Calculated properties

Q: What does DFT-PBE give for the (110) face of Fe3Pd (Fm-3m) (4.1 Å thick layer) (remark: doubtful: it includes the strain energy of another functional's geometry)?
A: The surface energy σ is 1.99 J m⁻².

Task: estimate the DFT-PBE result for the (10-10) face of Al3InSc2N6 (P31m) (9.8 Å thick layer) (remark: doubtful: it includes the strain energy of another functional's geometry).
Answer: surface energy σ 1.33 J m⁻²

Task: estimate the DFT-PBE result for the (010) surface of Ta2O5 (Pmmn) (13.0 Å film) (remark: doubtful: it includes the strain energy of another functional's geometry).
Answer: surface energy σ 0.53 J m⁻²

Task: estimate the SevenNet-0 (machine-learned potential) result for the (100) face of ordered PdSn0.5Ge0.5 (Pmn2_1) (5.4 Å thick layer).
Answer: surface energy σ 0.79 J m⁻²

Q: What does DFT (LDA) give for the (010) surface of AlGaAs2 (Cm) (6.0 Å film)?
A: The surface energy σ is 0.82 J m⁻².

Q: What does DFT-PBEsol give for the (11-20) surface of MgCdSSe (P3m1) (8.3 Å film)?
A: The surface energy σ is 0.42 J m⁻².

Task: estimate the PBE+D3(BJ) result for the (11-20) face of ordered In0.6Al0.4As0.2Sb0.8 (R3m) (6.7 Å thick layer) (remark: doubtful: it includes the strain energy of another functional's geometry).
Answer: surface energy σ 0.59 J m⁻²

Q: What does rev-vdW-DF2 give for the (11-20) surface of AlBNP (P3m1) (9.5 Å film) (remark: doubtful: it includes the strain energy of another functional's geometry)?
A: The surface energy σ is 1.50 J m⁻².

Q: What does DFT-PBEsol give for the (110) face of CoFe4 (I4/m) (8.9 Å thick layer)?
A: The surface energy σ is 2.97 J m⁻².

Task: estimate the revPBE result for the (100) surface of Fe4Ni (C2/m) (17.2 Å film) (remark: doubtful: it includes the strain energy of another functional's geometry).
Answer: surface energy σ 2.65 J m⁻²

Task: estimate the rev-vdW-DF2 result for the (001) face of Sn4Pt (Ccce) (6.4 Å thick layer) (remark: doubtful: it includes the strain energy of another functional's geometry).
Answer: surface energy σ 0.80 J m⁻²

Q: What does PBEsol+D3(BJ) give for the (110) face of zinc-blende mercury(II) sulfide (4.2 Å thick layer)?
A: The surface energy σ is 0.48 J m⁻².

Task: estimate the DFT (LDA) result for the (010) face of α-stannous sulfide (8.0 Å thick layer).
Answer: surface energy σ 0.58 J m⁻²

Q: What does DFT-PBE give for the (11-20) face of Ag2Na3Cl5 (R-3m) (4.0 Å thick layer)?
A: The surface energy σ is 0.15 J m⁻².

Q: What does DFT-PBE give for the (11-20) face of ordered In0.5Ga0.5As0.5P0.5 (P3m1) (6.2 Å thick layer)?
A: The surface energy σ is 0.52 J m⁻².

Task: estimate the r2SCAN+rVV10 result for the (111) face of bcc indium metal (18.7 Å thick layer) (remark: doubtful: it includes the strain energy of another functional's geometry).
Answer: surface energy σ 0.42 J m⁻²
Experiment gives In (I4/mmm) a mean surface energy of 0.63 J/m² (generally measured just below melting point).